Computed values

CuPdSe2 (Pmna) by r²SCAN+rVV10 → crystal elongation from the Wulff construction 1.01, Wulff shape flatness 1.311, fractional area of the dominant set of symmetry-equivalent faces on the Wulff polyhedron 35 %, Wulff-averaged surface energy 0.63 J m⁻², formation energy at a particle size of 5 nm -0.125 eV per atom, Wadell sphericity of the Wulff polyhedron 0.91
Ti$_6$Sn$_2$N (P$\bar{3}$m1, #164) by r2SCAN → crystal elongation from the Wulff construction 1.18, Wulff shape flatness 1, fractional area of the dominant set of symmetry-equivalent faces on the Wulff polyhedron 42 %, Wulff-averaged surface energy 1.584 J m⁻², formation energy at a particle size of 5 nm -0.560 eV per atom, Wadell sphericity of the Wulff polyhedron 0.93
zinc-blende indium arsenide (F$\bar{4}$3m, #216) by r²SCAN+rVV10 → crystal elongation from the Wulff construction 1, Wulff shape flatness 1, fractional area of the dominant set of symmetry-equivalent faces on the Wulff polyhedron 96 %, Wulff-averaged surface energy 0.701 J m⁻², formation energy at a particle size of 5 nm -0.199 eV per atom, Wadell sphericity of the Wulff polyhedron 0.92 [experimental value: surface energy 0.43 J/m² (single crystal, (110) face, indentation)]
CaPdIn4 (Cmcm) by r²SCAN+rVV10 → crystal elongation from the Wulff construction 1.03, Wulff shape flatness 1.01, fractional area of the dominant set of symmetry-equivalent faces on the Wulff polyhedron 33 %, Wulff-averaged surface energy 0.96 J m⁻², formation energy at a particle size of 5 nm -0.358 eV per atom, Wadell sphericity of the Wulff polyhedron 0.96
SrAu$_5$In (I$\bar{4}$m2, #119) by r²SCAN+rVV10 → crystal elongation from the Wulff construction 1.03, Wulff shape flatness 1, fractional area of the dominant set of symmetry-equivalent faces on the Wulff polyhedron 21 %, Wulff-averaged surface energy 1.057 J m⁻², formation energy at a particle size of 5 nm -0.306 eV per atom, Wadell sphericity of the Wulff polyhedron 0.97
NaAc3Pt8 (R3m) by r2SCAN → crystal elongation from the Wulff construction 1, Wulff shape flatness 1.01, fractional area of the dominant set of symmetry-equivalent faces on the Wulff polyhedron 33 %, Wulff-averaged surface energy 1.22 J m⁻², formation energy at a particle size of 5 nm -0.807 eV per atom, Wadell sphericity of the Wulff polyhedron 0.98
C15 Laves phase CeIr$_2$ by r2SCAN → crystal elongation from the Wulff construction 1, Wulff shape flatness 1, Wulff-averaged surface energy 1.821 J m⁻², formation energy at a particle size of 5 nm -0.571 eV per atom, Wadell sphericity of the Wulff polyhedron 0.98
Pd$_5$Al (Pnma, #62) by r2SCAN → crystal elongation from the Wulff construction 1.02, Wulff shape flatness 1, fractional area of the dominant set of symmetry-equivalent faces on the Wulff polyhedron 29 %, Wulff-averaged surface energy 1.63 J m⁻², formation energy at a particle size of 5 nm -0.274 eV per atom, Wadell sphericity of the Wulff polyhedron 0.95
BaLa2O2 (I4/mmm) by r2SCAN → crystal elongation from the Wulff construction 1, Wulff shape flatness 1.343, Wulff-averaged surface energy 0.46 J m⁻², formation energy at a particle size of 5 nm -2.298 eV per atom, Wadell sphericity of the Wulff polyhedron 0.90
Hf$_4$CoBi$_2$ (I4/mcm, #140) by r2SCAN → crystal elongation from the Wulff construction 1.79, Wulff shape flatness 1, fractional area of the dominant set of symmetry-equivalent faces on the Wulff polyhedron 64 %, Wulff-averaged surface energy 1.03 J m⁻², formation energy at a particle size of 5 nm -0.123 eV per atom, Wadell sphericity of the Wulff polyhedron 0.86
In$_2$SbAs (I$\bar{4}$2d, #122) by r²SCAN+rVV10 → crystal elongation from the Wulff construction 1.01, Wulff shape flatness 1, fractional area of the dominant set of symmetry-equivalent faces on the Wulff polyhedron 59 %, Wulff-averaged surface energy 0.62 J m⁻², formation energy at a particle size of 5 nm -0.114 eV per atom, Wadell sphericity of the Wulff polyhedron 0.93
Na$_3$Mg$_4$Sn$_4$ (Immm, #71) by r²SCAN+rVV10 (remark: with most of the surface rearranged) → crystal elongation from the Wulff construction 1.01, Wulff shape flatness 1.029, fractional area of the dominant set of symmetry-equivalent faces on the Wulff polyhedron 30 %, Wulff-averaged surface energy 0.59 J m⁻², formation energy at a particle size of 5 nm -0.100 eV per atom, Wadell sphericity of the Wulff polyhedron 0.94
Zr$_2$O (P312, #149) by r²SCAN+rVV10 → crystal elongation from the Wulff construction 1, Wulff shape flatness 1.05, fractional area of the dominant set of symmetry-equivalent faces on the Wulff polyhedron 37 %, Wulff-averaged surface energy 2.012 J m⁻², formation energy at a particle size of 5 nm -1.753 eV per atom, Wadell sphericity of the Wulff polyhedron 0.95
Sc$_3$Se (Cmcm, #63) by r²SCAN+rVV10 → crystal elongation from the Wulff construction 1.05, Wulff shape flatness 1.15, fractional area of the dominant set of symmetry-equivalent faces on the Wulff polyhedron 26 %, Wulff-averaged surface energy 1.275 J m⁻², formation energy at a particle size of 5 nm -0.704 eV per atom, Wadell sphericity of the Wulff polyhedron 0.95
chalcopyrite magnesium silicon phosphide by r²SCAN+rVV10 → crystal elongation from the Wulff construction 1, Wulff shape flatness 1.05, fractional area of the dominant set of symmetry-equivalent faces on the Wulff polyhedron 56 %, Wulff-averaged surface energy 1.04 J m⁻², formation energy at a particle size of 5 nm -0.342 eV per atom, Wadell sphericity of the Wulff polyhedron 0.92
Ba$_3$CaZn$_2$ (P4mm, #99) by r²SCAN+rVV10 → crystal elongation from the Wulff construction 1, Wulff shape flatness 1.396, fractional area of the dominant set of symmetry-equivalent faces on the Wulff polyhedron 31 %, Wulff-averaged surface energy 0.47 J m⁻², formation energy at a particle size of 5 nm 0.024 eV per atom, Wadell sphericity of the Wulff polyhedron 0.90